Relaxed structures from a DFT study of an As dangling bond (backed by three Ga) near the interface of HfO2 on GaAs(110)

They can include metastable forms and reference structures, such as a clean host or a free molecule. Learned potentials proposed many of the starting structures, and made any amorphous part.

A reaction's end (As48FGa48H4Hf39O78, net moment 1 μB), relaxed in r2SCAN:
218
Lattice="11.3358 0 0 0 12.0234 0 -0.0142 0.5917 27.5038" pbc="T T T"
As 7.052 0.121 0.004
Ga 8.202 2.282 0.089
As 1.255 0.128 0.302
As 6.9 4.385 0.293
Ga 2.839 2.067 0.44
As 1.333 4.053 0.445
Ga 8.7 10.388 0.489
Ga 8.511 6.171 0.635
Ga 2.658 10.17 0.57
As 1.293 8.096 0.725
As 7.349 8.329 0.656
Ga 2.63 6.044 0.8
Ga 5.86 0.201 2.207
As 9.821 2.191 2.213
Ga 0.033 0.251 2.406
As 4.314 2.134 2.422
Ga 5.678 4.187 2.423
As 4.321 10.257 2.37
Ga 11.321 4.095 2.465
As 4.334 6.221 2.502
Ga 5.713 8.254 2.504
As 9.965 6.153 2.569
As 9.977 10.269 2.561
Ga 11.268 8.215 2.705
Ga 8.543 2.172 4.337
As 1.454 0.231 4.431
As 7.103 0.187 4.359
As 1.486 4.168 4.414
As 7.103 4.165 4.433
Ga 2.894 10.256 4.408
Ga 2.943 2.176 4.45
Ga 2.882 6.199 4.489
Ga 8.498 6.171 4.515
As 7.125 8.214 4.498
Ga 8.523 10.236 4.513
As 1.492 8.224 4.559
Ga 5.724 0.191 6.383
As 9.955 2.2 6.387
Ga 0.063 4.187 6.407
As 4.284 10.228 6.438
Ga 0.056 0.206 6.463
As 4.303 2.186 6.48
Ga 5.72 4.181 6.461
As 4.307 6.197 6.491
As 9.972 6.197 6.473
Ga 0.057 8.207 6.541
Ga 5.704 8.217 6.481
As 9.981 10.218 6.491
As 7.169 0.183 8.365
Ga 8.577 2.196 8.445
As 1.488 4.2 8.393
As 1.441 0.2 8.5
Ga 2.885 2.178 8.483
As 7.138 4.195 8.463
Ga 2.91 6.195 8.512
Ga 8.563 6.197 8.48
As 1.487 8.202 8.528
As 7.144 8.218 8.463
Ga 2.881 10.228 8.466
Ga 8.591 10.2 8.51
Ga 0.107 4.19 10.395
Ga 5.714 8.234 10.449
Ga 5.757 12.218 10.351
As 4.293 2.166 10.484
As 9.993 2.22 10.476
Ga 5.702 4.169 10.464
As 4.326 6.218 10.52
As 9.976 6.184 10.477
As 4.281 10.239 10.469
As 10.025 10.181 10.52
Ga 0.093 8.158 10.551
Ga 0.062 12.219 10.563
As 7.349 12.236 12.224
As 1.611 4.183 12.31
Ga 8.445 6.214 12.407
As 7.081 8.242 12.445
As 7.092 4.191 12.462
Ga 8.61 10.141 12.534
Ga 2.825 10.206 12.491
Ga 2.941 2.112 12.58
Ga 8.643 2.305 12.566
Ga 3.018 6.16 12.637
As 1.508 8.134 12.572
As 1.426 12.209 12.622
Ga 5.693 12.024 13.899
Ga 0.084 4.408 14.158
As 9.75 6.195 14.425
Ga 11.208 8.169 14.418
As 4.398 2.025 14.543
Ga 5.708 4.197 14.502
Ga 5.719 8.206 14.499
As 4.212 10.196 14.452
As 10.09 2.402 14.57
As 9.882 10.194 14.646
Ga 11.158 12.272 14.599
As 4.315 6.202 14.721
O 1.263 5.164 15.344
H 7.31 0.569 15.396
O 6.93 11.665 15.449
F 7.35 2.036 15.578
H 6.692 8.461 15.688
O 6.934 4.414 15.954
O 0.404 8.056 16.324
O 0.076 0.586 16.527
Hf 4.236 11.977 16.631
Hf 8.308 5.662 16.749
Hf 1.519 6.282 16.834
O 8.653 7.887 17.227
O 8.915 3.784 17.338
Hf 10.218 9.069 17.344
O 5.783 1.048 17.431
O 2.985 1.229 17.433
Hf 6.919 2.83 17.404
O 6.495 6.412 17.448
Hf 10.286 2.278 17.493
O 2.707 10.77 17.518
Hf 7.117 11.477 17.516
O 3.209 7.492 17.597
O 5.337 10.435 17.619
O 2.846 4.943 17.713
O 8.531 1.225 17.829
O 5.056 3.74 17.761
O 8.918 10.619 17.841
O 0.114 5.538 17.956
Hf 4.623 5.942 17.984
Hf 1.233 12.189 18.093
O 1.004 2.499 18.164
Hf 3.145 3.049 18.361
Hf 3.673 9.266 18.482
O 0.02 10.438 18.694
O 8.664 5.952 18.785
Hf 7.373 7.562 18.962
O 10.801 0.975 19.133
O 10.62 7.939 19.06
O 5.2 7.743 19.262
O 7.176 11.771 19.537
O 7.114 3.187 19.613
Hf 10.514 5.898 19.634
Hf 9.293 11.77 19.571
O 10.392 3.559 19.709
O 4.919 5.207 19.926
O 2.119 9.082 19.859
O 7.615 9.285 19.878
O 1.906 0.713 19.996
O 4.29 2.144 20.008
O 2.202 3.771 20.035
O 4.214 10.352 20.195
Hf 0.653 2.443 20.395
Hf 0.113 9.175 20.382
Hf 6.248 10.448 20.745
Hf 5.527 3.433 20.89
Hf 8.721 3.423 20.883
O 7.182 6.846 20.86
O 8.891 1.28 20.968
O 0.628 6.386 21.035
O 10.068 10.633 21.079
Hf 3.457 0.622 21.246
O 9.356 5.326 21.24
Hf 5.194 6.725 21.29
O 3.239 7.07 21.439
Hf 2.216 5.163 21.558
O 5.385 12.115 21.636
O 10.019 8.072 21.695
Hf 3.098 9.166 21.731
O 5.252 8.799 21.897
O 0.133 1.304 22.075
O 0.859 3.711 22.118
O 7.168 4.362 22.096
O 4.11 4.347 22.201
O 1.114 8.931 22.233
O 7.497 10.858 22.396
O 2.879 1.909 22.585
Hf 8.145 6.279 22.584
O 3.024 11.068 22.556
O 5.902 2.335 22.696
O 9.279 3.015 22.828
Hf 9.176 9.603 22.755
Hf 9.64 0.927 22.852
Hf 0.174 7.262 23.063
O 5.839 6.519 23.217
O 1.746 5.905 23.383
O 7.72 8.286 23.352
Hf 6.222 12.302 23.426
O 9.967 6.075 23.627
Hf 0.926 2.432 23.738
O 10.016 11.171 23.802
Hf 4.205 3.086 23.926
Hf 5.781 8.657 23.925
O 3.502 8.824 23.939
Hf 7.563 3.206 23.977
O 7.884 1.163 24.051
O 10.235 8.621 24.195
O 5.491 10.617 24.303
O 4.551 0.982 24.491
O 7.785 5.336 24.482
Hf 3.386 11.397 24.548
O 10.689 1.477 24.611
O 1.692 12.463 24.653
O 2.41 3.236 24.829
O 3.981 5.07 24.77
O 0.16 4.241 24.909
O 5.89 3.551 25.009
Hf 5.792 5.7 25.205
O 0.869 7.297 25.174
Hf 2.009 5.267 25.286
O 0.947 9.897 25.336
Hf 9.789 5.102 25.377
Hf 11.281 11.697 25.389
O 5.663 7.641 25.587
Hf 2.54 8.552 25.665
O 8.791 3.384 25.78
Hf 10.725 8.594 26.09
O 3.403 10.332 26.31
O 3.1 6.781 26.426
O 9.734 6.796 26.576
O 10.002 10.453 26.609
H 3.884 2.65 26.798
H 6.432 8.882 26.965

A reaction's end (As48FGa48H4Hf39O78, net moment 1 μB), relaxed in r2SCAN:
218
Lattice="11.3358 0 0 0 12.0234 0 -0.0142 0.5917 27.5038" pbc="T T T"
As 7.057 0.109 0
Ga 8.209 2.269 0.096
As 1.261 0.113 0.299
As 6.907 4.374 0.289
Ga 2.85 2.05 0.435
As 1.347 4.04 0.443
Ga 8.701 10.378 0.494
Ga 8.513 6.161 0.636
Ga 2.661 10.156 0.576
As 1.296 8.082 0.721
As 7.354 8.319 0.651
Ga 2.638 6.034 0.801
Ga 5.867 0.19 2.203
As 9.833 2.181 2.192
Ga 0.043 0.241 2.4
As 4.326 2.123 2.413
Ga 5.684 4.18 2.415
As 4.33 10.246 2.363
Ga 11.329 4.087 2.457
As 4.345 6.214 2.495
Ga 5.721 8.246 2.5
As 9.974 6.143 2.561
As 9.986 10.261 2.556
Ga 11.272 8.207 2.701
Ga 8.547 2.166 4.302
As 1.469 0.222 4.419
As 7.113 0.178 4.352
Ga 2.954 2.169 4.439
As 1.501 4.161 4.397
As 7.113 4.157 4.418
Ga 2.903 10.249 4.397
Ga 2.891 6.196 4.479
Ga 8.506 6.164 4.504
As 1.503 8.218 4.547
As 7.139 8.207 4.488
Ga 8.532 10.232 4.505
As 9.973 2.193 6.335
Ga 0.068 0.203 6.444
Ga 5.733 0.187 6.375
Ga 0.073 4.186 6.382
Ga 5.726 4.182 6.439
As 4.298 10.221 6.421
As 4.319 2.181 6.467
As 4.323 6.196 6.473
As 9.985 6.192 6.456
Ga 0.064 8.206 6.524
Ga 5.717 8.218 6.467
As 9.997 10.214 6.478
Ga 8.567 2.198 8.351
As 1.512 4.204 8.361
As 7.148 4.197 8.437
As 7.163 8.224 8.449
Ga 2.892 10.225 8.439
As 7.171 12.199 8.366
As 1.467 0.196 8.479
Ga 2.898 2.182 8.463
Ga 2.922 6.209 8.486
Ga 8.566 6.203 8.451
As 1.5 8.2 8.504
Ga 8.605 10.21 8.488
As 10.034 2.219 10.341
Ga 0.116 4.226 10.337
Ga 5.743 12.203 10.347
Ga 5.699 4.201 10.426
As 9.985 6.198 10.446
Ga 5.738 8.254 10.432
As 4.32 2.173 10.465
As 4.345 6.243 10.494
Ga 0.108 8.165 10.52
As 4.277 10.224 10.451
As 10.054 10.183 10.499
Ga 0.09 12.224 10.529
As 1.665 4.235 12.24
As 7.322 12.187 12.236
Ga 8.541 2.275 12.276
As 7.106 4.221 12.419
Ga 8.463 6.239 12.369
As 7.086 8.251 12.452
Ga 8.635 10.135 12.488
Ga 2.814 10.201 12.461
Ga 3.01 2.169 12.564
Ga 3.063 6.227 12.613
As 1.487 8.14 12.564
As 1.475 12.239 12.615
As 10.351 2.33 13.95
Ga 0.149 4.588 14.042
Ga 5.717 12.055 13.968
As 9.721 6.2 14.434
Ga 11.198 8.189 14.425
As 4.159 10.243 14.426
Ga 5.78 4.362 14.486
Ga 5.707 8.305 14.508
Ga 11.238 12.168 14.61
As 4.578 2.131 14.668
As 4.32 6.28 14.742
As 9.826 10.196 14.674
O 1.263 5.132 15.374
H 6.174 2.158 15.468
F 9.484 2.519 15.614
H 6.673 8.517 15.71
O 6.447 11.66 15.661
O 7.038 4.311 15.932
O 0.396 8.044 16.324
O 0.054 0.71 16.473
Hf 4.348 11.93 16.694
Hf 8.316 5.669 16.812
Hf 1.5 6.269 16.863
O 8.646 7.904 17.235
O 3.007 1.224 17.418
Hf 10.225 9.072 17.36
Hf 6.848 2.875 17.512
O 6.496 6.357 17.471
O 2.703 10.774 17.522
Hf 7.191 11.617 17.452
O 5.765 1.123 17.638
Hf 10.261 2.363 17.639
O 8.845 3.854 17.557
O 3.183 7.498 17.64
O 8.459 1.295 17.735
O 2.826 4.947 17.745
O 5.038 3.8 17.795
O 5.339 10.461 17.82
O 8.938 10.641 17.835
O 0.062 5.5 17.945
Hf 4.599 5.962 18.024
Hf 1.238 12.23 18.043
O 1.008 2.487 18.185
Hf 3.146 3.032 18.374
Hf 3.666 9.296 18.51
O 0.015 10.441 18.704
O 8.67 6.039 18.834
Hf 7.365 7.609 18.979
O 10.666 7.927 19.049
O 10.759 0.956 19.107
O 5.212 7.765 19.272
Hf 9.31 11.69 19.615
O 7.236 11.77 19.55
O 7.069 3.182 19.659
O 10.386 3.492 19.701
Hf 10.512 5.905 19.65
O 2.116 9.073 19.888
O 1.887 0.693 19.977
O 4.266 2.149 20.029
O 2.189 3.758 20.047
O 4.877 5.218 19.97
O 7.683 9.285 19.958
O 4.159 10.382 20.253
Hf 0.667 2.414 20.435
Hf 0.133 9.158 20.393
Hf 6.24 10.478 20.692
Hf 5.487 3.429 20.947
Hf 8.706 3.393 20.904
O 7.182 6.835 20.861
O 8.91 1.258 20.972
O 0.632 6.375 21.039
O 10.106 10.614 21.117
Hf 3.446 0.579 21.238
O 9.361 5.284 21.237
Hf 5.199 6.755 21.299
O 3.236 7.062 21.461
Hf 2.224 5.153 21.568
O 5.385 12.121 21.631
O 10.017 8.044 21.689
Hf 3.094 9.161 21.764
O 5.253 8.807 21.896
O 0.134 1.275 22.094
O 0.856 3.689 22.128
O 7.167 4.347 22.115
O 4.076 4.305 22.243
O 1.107 8.916 22.255
O 7.49 10.854 22.381
O 2.873 1.866 22.589
Hf 8.142 6.257 22.584
O 3.013 11.06 22.589
O 5.897 2.322 22.718
O 9.271 2.992 22.837
Hf 9.161 9.577 22.753
Hf 9.631 0.901 22.866
Hf 0.17 7.245 23.071
O 5.828 6.504 23.217
O 1.737 5.885 23.389
O 7.713 8.261 23.353
Hf 6.222 12.281 23.425
O 9.962 6.051 23.623
Hf 0.918 2.41 23.754
O 9.995 11.146 23.815
Hf 5.777 8.65 23.928
O 3.508 8.799 23.945
Hf 4.196 3.054 23.962
Hf 7.559 3.189 23.999
O 7.877 1.144 24.059
O 10.225 8.6 24.195
O 5.489 10.606 24.309
O 4.558 0.97 24.514
O 7.779 5.325 24.488
O 10.677 1.456 24.62
Hf 3.381 11.4 24.57
O 1.684 12.458 24.671
O 2.397 3.217 24.843
O 3.976 5.047 24.792
O 0.152 4.224 24.916
O 5.889 3.538 25.026
Hf 5.787 5.689 25.212
O 0.864 7.282 25.176
Hf 2.005 5.253 25.295
O 0.943 9.884 25.331
Hf 9.783 5.089 25.38
Hf 11.272 11.676 25.397
O 5.667 7.63 25.588
Hf 2.536 8.54 25.669
O 8.79 3.367 25.78
Hf 10.722 8.578 26.092
O 3.404 10.316 26.314
O 3.101 6.772 26.424
O 9.736 6.782 26.575
O 10.004 10.436 26.614
H 3.891 2.629 26.787
H 6.438 8.879 26.96

A reaction's end (As48FGa48H4Hf39O78, net moment 1 μB), relaxed in r2SCAN:
218
Lattice="11.3358 0 0 0 12.0234 0 -0.0142 0.5917 27.5038" pbc="T T T"
As 7.049 0.112 0.009
Ga 8.202 2.273 0.089
As 1.248 0.114 0.305
As 6.899 4.374 0.287
Ga 2.833 2.052 0.438
As 1.33 4.042 0.439
Ga 8.698 10.375 0.483
Ga 8.51 6.16 0.627
Ga 2.651 10.156 0.575
As 1.286 8.083 0.722
As 7.345 8.317 0.653
Ga 2.627 6.034 0.795
Ga 5.856 0.192 2.212
As 9.817 2.182 2.213
Ga 0.025 0.24 2.407
As 4.309 2.126 2.419
Ga 5.674 4.178 2.415
As 4.317 10.248 2.371
Ga 11.318 4.086 2.461
As 4.329 6.212 2.497
Ga 5.709 8.245 2.501
As 9.96 6.143 2.565
As 9.97 10.258 2.559
Ga 11.262 8.205 2.701
Ga 8.536 2.164 4.335
As 1.447 0.222 4.431
As 7.095 0.179 4.369
Ga 2.936 2.167 4.446
As 1.479 4.16 4.412
As 7.095 4.157 4.429
Ga 2.888 10.248 4.406
Ga 2.875 6.191 4.483
Ga 8.491 6.162 4.509
As 7.118 8.205 4.497
Ga 8.515 10.228 4.51
As 1.486 8.217 4.554
Ga 5.716 0.183 6.397
As 9.945 2.193 6.387
Ga 0.054 4.179 6.404
As 4.275 10.221 6.437
Ga 0.048 0.2 6.46
As 4.294 2.178 6.477
Ga 5.707 4.174 6.455
As 4.297 6.192 6.486
As 9.964 6.191 6.468
Ga 0.049 8.201 6.534
Ga 5.696 8.211 6.48
As 9.973 10.212 6.489
Ga 8.56 2.19 8.44
As 1.476 4.194 8.393
As 7.153 12.199 8.389
As 1.432 0.197 8.499
Ga 2.877 2.172 8.478
As 7.124 4.19 8.456
Ga 2.898 6.19 8.505
Ga 8.546 6.189 8.467
As 1.474 8.198 8.523
As 7.135 8.216 8.463
Ga 2.872 10.224 8.463
Ga 8.583 10.199 8.508
Ga 0.092 4.185 10.393
Ga 5.756 12.203 10.395
As 4.303 2.162 10.468
As 9.972 2.216 10.471
Ga 5.698 4.174 10.464
As 4.317 6.219 10.51
As 9.949 6.171 10.464
Ga 0.054 8.144 10.525
Ga 5.705 8.234 10.451
As 4.262 10.232 10.472
As 10.014 10.187 10.517
Ga 0.056 12.227 10.562
As 1.608 4.175 12.3
As 7.323 12.227 12.303
Ga 8.43 6.221 12.404
As 7.077 4.2 12.474
As 1.447 8.111 12.543
As 7.062 8.247 12.455
Ga 8.605 10.137 12.531
Ga 2.749 10.172 12.452
Ga 2.978 2.125 12.559
Ga 8.638 2.307 12.564
Ga 2.994 6.165 12.611
As 1.434 12.228 12.612
Ga 5.636 11.93 13.952
Ga 0.083 4.416 14.148
As 9.738 6.194 14.419
Ga 11.186 8.172 14.422
As 4.072 10.161 14.428
Ga 5.676 4.29 14.516
Ga 5.668 8.253 14.497
As 4.387 2.066 14.576
As 10.107 2.403 14.553
As 9.861 10.214 14.65
Ga 11.177 12.27 14.587
As 4.263 6.251 14.714
H 6.477 1.916 14.936
O 1.253 5.16 15.341
F 7.34 1.916 15.425
H 6.619 8.478 15.707
O 6.343 11.503 15.666
O 6.941 4.347 15.966
O 0.418 8.05 16.311
O 0.13 0.588 16.499
Hf 8.313 5.66 16.746
Hf 4.368 11.871 16.683
Hf 1.558 6.276 16.828
O 8.669 7.89 17.213
O 8.956 3.801 17.33
Hf 10.246 9.063 17.346
Hf 7.229 11.617 17.415
O 3.08 1.181 17.459
O 5.838 1.162 17.51
Hf 10.342 2.297 17.469
Hf 6.928 2.874 17.528
O 6.507 6.394 17.459
O 2.736 10.725 17.512
O 3.231 7.48 17.641
O 8.551 1.269 17.721
O 2.884 4.92 17.68
O 5.089 3.78 17.825
O 8.966 10.636 17.808
O 5.369 10.486 17.891
O 0.17 5.533 17.968
Hf 4.636 5.941 18.025
O 1.057 2.484 18.136
Hf 1.296 12.188 18.062
Hf 3.182 3.022 18.357
Hf 3.691 9.269 18.532
O 0.038 10.432 18.708
O 8.695 5.96 18.768
Hf 7.414 7.585 18.957
O 10.819 0.973 19.082
O 10.637 7.929 19.052
O 5.248 7.778 19.279
O 7.267 11.786 19.5
O 7.137 3.208 19.618
Hf 10.541 5.889 19.627
Hf 9.357 11.721 19.571
O 10.421 3.548 19.693
O 2.127 9.052 19.886
O 7.687 9.28 19.918
O 1.921 0.705 19.987
O 4.308 2.148 20.033
O 2.221 3.768 20.02
O 4.905 5.231 19.97
O 4.152 10.38 20.266
Hf 0.681 2.432 20.386
Hf 0.138 9.15 20.388
Hf 6.253 10.486 20.63
O 7.22 6.826 20.842
O 8.945 1.273 20.944
Hf 5.524 3.444 20.928
Hf 8.758 3.41 20.891
O 0.651 6.386 21.031
O 10.114 10.624 21.093
Hf 3.47 0.589 21.243
O 9.385 5.308 21.234
Hf 5.231 6.788 21.28
Hf 2.247 5.16 21.55
O 3.264 7.067 21.462
O 5.414 12.121 21.599
O 10.03 8.053 21.689
Hf 3.106 9.168 21.77
O 5.273 8.823 21.892
O 0.16 1.291 22.064
O 0.889 3.697 22.106
O 7.197 4.342 22.099
O 4.101 4.29 22.224
O 1.119 8.926 22.256
O 7.503 10.85 22.342
O 2.893 1.869 22.601
Hf 8.165 6.264 22.578
O 3.041 11.069 22.598
O 5.923 2.321 22.697
Hf 9.174 9.591 22.734
Hf 9.665 0.907 22.837
O 9.303 2.997 22.829
Hf 0.184 7.249 23.061
O 5.858 6.507 23.198
O 7.732 8.27 23.344
O 1.759 5.892 23.377
Hf 6.25 12.274 23.392
O 9.98 6.057 23.624
Hf 0.948 2.416 23.728
O 10.016 11.153 23.797
Hf 4.216 3.055 23.944
Hf 5.801 8.658 23.918
O 3.525 8.807 23.948
O 7.902 1.14 24.033
Hf 7.579 3.184 23.978
O 10.233 8.608 24.187
O 5.522 10.611 24.31
O 4.593 0.973 24.499
O 7.801 5.318 24.477
O 10.706 1.458 24.595
Hf 3.413 11.41 24.574
O 1.708 12.453 24.68
O 2.42 3.223 24.835
O 3.995 5.055 24.777
O 0.173 4.227 24.9
O 5.91 3.539 25.009
Hf 5.808 5.69 25.189
O 0.872 7.285 25.169
Hf 2.021 5.256 25.279
O 0.946 9.882 25.336
Hf 9.802 5.084 25.375
Hf 11.285 11.681 25.385
O 5.686 7.628 25.574
Hf 2.542 8.545 25.663
O 8.803 3.366 25.781
Hf 10.721 8.581 26.078
O 3.409 10.319 26.32
O 3.103 6.776 26.424
O 9.736 6.781 26.572
O 10 10.441 26.605
H 3.884 2.625 26.8
H 6.426 8.87 26.963

A reaction's end (As48FGa48H4Hf39O78, net moment 1 μB), relaxed in r2SCAN:
218
Lattice="11.3358 0 0 0 12.0234 0 -0.0142 0.5917 27.5038" pbc="T T T"
As 7.038 0.117 0.016
Ga 8.175 2.29 0.091
As 1.283 0.115 0.34
As 6.866 4.393 0.268
As 1.354 4.041 0.447
Ga 2.851 2.053 0.451
Ga 8.694 10.379 0.475
Ga 8.495 6.165 0.622
As 7.332 8.321 0.642
Ga 2.681 10.147 0.575
As 1.312 8.079 0.735
Ga 2.647 6.031 0.796
Ga 5.862 0.194 2.221
As 9.815 2.185 2.192
Ga 0.026 0.236 2.414
As 4.318 2.13 2.432
Ga 11.317 4.089 2.445
Ga 5.672 4.187 2.41
As 4.326 10.249 2.384
As 4.333 6.221 2.51
Ga 5.716 8.248 2.502
As 9.956 6.146 2.555
As 9.965 10.258 2.556
Ga 11.264 8.206 2.694
Ga 8.533 2.165 4.305
As 1.442 0.225 4.441
As 7.094 0.182 4.377
Ga 2.931 2.171 4.447
As 1.472 4.166 4.402
As 7.093 4.162 4.421
Ga 2.881 10.248 4.404
Ga 2.866 6.198 4.481
Ga 8.492 6.164 4.5
As 7.121 8.209 4.498
Ga 8.515 10.231 4.509
As 1.473 8.222 4.561
As 9.941 2.196 6.346
Ga 5.707 0.183 6.401
Ga 0.047 4.184 6.389
Ga 5.699 4.178 6.442
As 4.265 10.223 6.438
Ga 0.042 0.201 6.466
As 4.285 2.182 6.481
As 4.288 6.2 6.483
As 9.955 6.194 6.464
Ga 0.035 8.204 6.537
Ga 5.69 8.215 6.473
As 9.963 10.219 6.496
Ga 8.537 2.186 8.367
As 1.472 4.2 8.374
As 7.107 4.194 8.445
As 7.127 12.201 8.404
As 1.424 0.199 8.508
Ga 2.87 2.175 8.486
Ga 2.886 6.201 8.498
Ga 8.528 6.195 8.454
As 1.456 8.205 8.526
As 7.12 8.223 8.464
Ga 2.861 10.224 8.463
Ga 8.567 10.204 8.509
As 9.973 2.211 10.356
Ga 0.078 4.197 10.358
Ga 5.66 4.182 10.445
As 9.938 6.181 10.447
Ga 5.709 12.198 10.409
As 4.268 2.167 10.495
As 4.3 6.236 10.503
Ga 0.051 8.148 10.54
Ga 5.689 8.252 10.451
As 4.224 10.232 10.485
As 10.001 10.191 10.523
Ga 0.05 12.223 10.573
Ga 8.526 2.272 12.318
As 1.595 4.199 12.265
As 7.261 12.2 12.323
As 7.058 4.203 12.431
Ga 8.406 6.225 12.367
As 7.045 8.249 12.459
Ga 8.588 10.14 12.53
Ga 2.739 10.198 12.499
Ga 2.956 2.141 12.618
Ga 3.004 6.171 12.622
As 1.443 8.124 12.564
As 1.399 12.246 12.659
Ga 0.06 4.524 14.065
Ga 5.624 12.035 14.055
As 10.148 2.4 14.154
As 9.702 6.235 14.395
Ga 11.183 8.191 14.441
As 4.096 10.18 14.444
Ga 5.701 4.169 14.504
Ga 5.643 8.24 14.505
As 4.364 2.078 14.612
As 4.309 6.183 14.701
As 9.825 10.239 14.682
Ga 11.172 12.277 14.681
H 9.229 2.624 15.316
O 1.212 5.062 15.364
H 6.608 8.433 15.708
O 6.277 11.388 15.76
F 7.591 1.593 15.893
O 6.991 4.269 15.933
O 0.388 7.992 16.319
O 0.083 0.753 16.551
Hf 8.311 5.662 16.728
Hf 1.503 6.188 16.845
Hf 4.426 11.809 16.805
O 8.641 7.912 17.196
Hf 7.509 11.929 17.195
O 9.025 3.833 17.283
Hf 10.237 9.082 17.342
O 6.492 6.354 17.441
O 3.098 1.131 17.512
Hf 6.927 2.884 17.526
O 2.67 10.682 17.467
O 5.84 1.138 17.596
O 3.158 7.405 17.585
O 2.861 4.86 17.686
Hf 10.452 2.451 17.772
O 5.096 3.776 17.806
O 9.031 10.706 17.792
O 8.72 1.394 18.042
O 0.132 5.414 17.994
Hf 4.606 5.905 17.981
O 5.234 10.42 18.117
Hf 1.282 12.174 18.091
O 1.134 2.461 18.242
Hf 3.21 2.978 18.41
Hf 3.483 9.184 18.506
O 0.119 10.357 18.649
O 8.688 5.963 18.732
Hf 7.396 7.59 18.908
O 10.584 7.897 19.028
O 10.903 0.92 19.212
O 5.196 7.822 19.227
O 7.245 11.794 19.303
O 7.154 3.258 19.617
Hf 10.515 5.897 19.637
Hf 9.285 11.785 19.631
O 10.443 3.453 19.716
O 4.868 5.26 19.938
O 2.056 8.852 19.887
O 7.586 9.295 19.885
O 1.968 0.659 20.026
O 4.359 2.119 20.041
O 2.26 3.732 20.081
Hf 5.995 10.466 20.1
O 3.851 10.435 20.238
Hf 0.096 9.103 20.372
Hf 0.756 2.346 20.528
O 7.209 6.813 20.784
Hf 8.752 3.377 20.939
Hf 5.536 3.473 20.917
O 8.896 1.267 20.999
O 0.64 6.373 21.023
O 10.122 10.573 21.039
Hf 3.539 0.534 21.241
O 9.375 5.283 21.212
Hf 5.208 6.85 21.213
O 3.249 7.056 21.504
O 5.512 11.916 21.481
Hf 2.243 5.154 21.562
O 10.002 8.011 21.684
O 5.223 8.882 21.784
Hf 3.052 9.172 21.784
O 7.194 4.345 22.11
O 0.078 1.28 22.153
O 0.878 3.689 22.151
O 4.1 4.28 22.206
O 1.067 8.939 22.261
Hf 8.154 6.309 22.538
O 2.859 1.843 22.552
O 5.905 2.265 22.6
O 3.064 11.07 22.643
O 7.942 11.216 22.571
Hf 9.247 9.633 22.756
Hf 9.537 0.825 22.946
O 9.286 2.977 22.868
O 5.861 6.548 23.131
Hf 0.174 7.237 23.066
O 7.714 8.363 23.244
Hf 6.317 12.269 23.299
O 1.725 5.88 23.38
O 9.966 6.044 23.595
Hf 0.87 2.41 23.784
Hf 5.779 8.683 23.827
O 10.25 11.118 23.799
Hf 4.181 3.041 23.895
O 3.526 8.782 23.918
Hf 7.574 3.227 24.007
O 7.843 1.226 24.173
O 10.224 8.574 24.211
O 5.557 10.633 24.222
O 4.626 0.998 24.458
O 7.778 5.383 24.465
Hf 3.451 11.459 24.585
O 10.654 1.441 24.691
O 3.964 5.083 24.724
O 1.731 12.485 24.715
O 2.405 3.225 24.817
O 5.865 3.574 24.947
O 0.148 4.23 24.933
Hf 5.77 5.731 25.137
O 0.888 7.276 25.179
Hf 2.014 5.259 25.282
Hf 9.782 5.124 25.368
O 0.977 9.861 25.373
Hf -0.002 11.69 25.429
O 5.686 7.674 25.505
Hf 2.576 8.547 25.654
O 8.771 3.428 25.796
Hf 10.749 8.589 26.094
O 3.448 10.321 26.312
O 3.128 6.775 26.43
O 9.742 6.791 26.585
O 10.013 10.442 26.619
H 3.888 2.627 26.801
H 6.412 8.858 26.953
